First-principles data

According to HSE06, a defect pair of Sc replacing Zr and N replacing O (Sc_Zr–N_O) in baddeleyite (zirconia) (charge -1, spin 1/2, on the O site with 4 Zr at a mean 2.21 Å, about C1 symmetry, nucleus: O with 3 Zr at 2.13 to 2.25 Å and 1 Sc at 2.20 Å, 2.75 Å from the atom with the most spin) (remark: this charge is never the stable one) has a spin-up minus spin-down p occupation in the atom's PAW sphere of 0.024 electrons.
At the HSE06 level, a vacancy of O next to a vacancy of O in θ-Al2O3 in C2/m (charge +1, spin 1/2, on the O site with 3 Al at a mean 1.83 Å and the O site with 3 Al at a mean 1.79 Å, about C1 symmetry, nucleus: O with 3 Al at 1.76 to 1.88 Å, 1.78 Å from the atom with the most spin) (remark: this charge is never the stable one) shows a spin-up minus spin-down p occupation in the atom's PAW sphere of 0.018 electrons.
At the HSE06 level, a defect pair of H in an interstitial position and Al replacing Hf (Hᵢ–Al_Hf) in ferroelectric orthorhombic hafnium oxide (charge +1, spin 1/2, about C1 symmetry, nucleus: O with 1 H at 0.98 Å, 1 Al at 1.94 Å and 2 Hf at 2.37 to 2.57 Å, 2.73 Å from the atom with the most spin) (remark: a lower, rearranged state exists; the electron may be partly the host's own) shows a spin-up minus spin-down p occupation in the atom's PAW sphere of 0.018 electrons.
According to HSE06, a defect pair of Fe replacing Ga and Al replacing Ga (Fe_Ga–Al_Ga) in β-gallium oxide in C2/m (charge 0, spin 5/2, on the Ga site with 6 O at a mean 2.00 Å and the Ga site with 6 O at a mean 2.00 Å, about C1 symmetry, nucleus: O with 3 Ga at 1.86 to 2.08 Å and 1 Fe at 2.05 Å, 2.05 Å from the atom with the most spin) has a spin-up minus spin-down p occupation in the atom's PAW sphere of 0.068 electrons.
At the HSE06 level, Hg replacing Si (Hg_Si) in alpha-quartz silica in P3₂21 (charge +1, spin 3/2, about C1 symmetry, nucleus: O with 2 Si at 1.60 to 1.62 Å, 2.54 Å from the atom with the most spin) (remark: a lower, rearranged state exists; the ground state is unsure) shows a spin-up minus spin-down p occupation in the atom's PAW sphere of 0.028 electrons.
At the HSE06 level, a defect pair of Be replacing B and Al replacing B (Be_B–Al_B) in h-boron nitride in P6₃/mmc (at the measured lattice, charge +1, spin 1, about C1 symmetry, nucleus: N with 2 B at 1.44 to 1.45 Å and 1 Be at 1.58 Å, 2.73 Å from the atom with the most spin) shows a spin-up minus spin-down p occupation in the atom's PAW sphere of 0.296 electrons.
According to HSE06, a defect pair of Ga replacing Al and Ca replacing Al (Ga_Al–Ca_Al) in w-aluminum nitride (charge 0, spin 1/2, about C1 symmetry, nucleus: N with 2 Al at 1.90 to 1.93 Å, 1 Ga at 1.95 Å and 1 Ca at 2.22 Å, with the most spin) has a spin-up minus spin-down p occupation in the atom's PAW sphere of 0.501 electrons.
At the HSE06 level, a defect pair of Na replacing Mg and N replacing O (Na_Mg–N_O) in magnesium oxide (MgO) in Fm3̄m (charge +1, spin 1/2, about Cs symmetry, nucleus: O with 1 N at 1.46 Å and 4 Mg at 2.01 to 2.26 Å, 1.46 Å from the atom with the most spin) (remark: this charge is never the stable one) shows a spin-up minus spin-down p occupation in the atom's PAW sphere of 0.083 electrons.